Calculations on gaseous W(CO)4(NCMe) (name: (acetonitrile)tetracarbonyltungsten) with ωB97M-V//ωB97X-D3(BJ) (remark: not checked against measurements; the ion may have a lower form) yield an adiabatic electron affinity of 1.36 eV.
With HSE, we obtain for In on Si's site next to interstitial Cr in diamond cubic Si (Fd-3m) (charge 0, spin 5/2, about C3v symmetry, nucleus: Si with 4 Si at 2.35 to 2.36 Å, 4.5 Å from the atom with the most spin, mean of 3 alike) (remark: the isotropic part lacks core polarization) an isotropic ²⁹Si hyperfine coupling a of -2.40 MHz and an axial ²⁹Si hyperfine coupling b (A∥ = a + 2b) of -0.18 MHz.